* WC-type NW, under +2.25% shear between [0001] and [1$\bar{1}$00]: DFT-PBEsol lowest q = 0 optical phonon frequency ν$_{opt}$ (minus sign if imaginary) 445.4 cm⁻¹
* LuN$_2$Ta (P6$_3$/mmc): SevenNet-0 (machine-learned potential) lowest q = 0 optical phonon frequency ν$_{opt}$ (minus sign if imaginary) 80.42 cm⁻¹
* AuK$_2$NaO (P4/mmm): vdW-DF3-opt2 (remark: doubtful) lowest q = 0 optical phonon frequency ν$_{opt}$ (minus sign if imaginary) -31.39 cm⁻¹
* InNY$_3$ (Pm$\bar{3}$m), (001) biaxial strain, ε = +2.25%: BEEF-vdW lowest q = 0 optical phonon frequency ν$_{opt}$ (minus sign if imaginary) 104.8 cm⁻¹